Computed values

We ran hybrid DFT (HSE06) on N_i in bixbyite diindium trioxide in No. 206 (charge +2, spin 1/2, about C1 symmetry, nucleus: In with 5 O at 2.09 to 2.23 Å and 1 N at 2.29 Å, 2.29 Å from the atom with the most spin) (remark: the isotropic part lacks core polarization) and found that its ¹¹⁵In hyperfine A-tensor eigenvalue with the smallest absolute value is 24.0 MHz, its intermediate-magnitude principal value of the ¹¹⁵In hyperfine tensor is 24.8 MHz and its largest-magnitude principal value of the ¹¹⁵In hyperfine tensor is 32.6 MHz.

When a vacancy of O next to a vacancy of O in InGaZnO4 in P2/m (Ga and Zn ordered in rows, charge +1, spin 1/2, on the O site with 3 In and 1 Zn at a mean 2.12 Å and the O site with 3 In and 1 Zn at a mean 2.12 Å, about C2h symmetry, nucleus: In with 4 O at 2.17 to 2.26 Å, 3.3 Å from the atom with the most spin, mean of 2 alike) is calculated with hybrid DFT (HSE06) (remark: this charge is never the stable one; the isotropic part lacks core polarization), the ¹¹⁵In hyperfine A-tensor eigenvalue with the smallest absolute value is -257 MHz, the intermediate-magnitude principal value of the ¹¹⁵In hyperfine tensor is -346 MHz and the largest-magnitude principal value of the ¹¹⁵In hyperfine tensor is -351 MHz.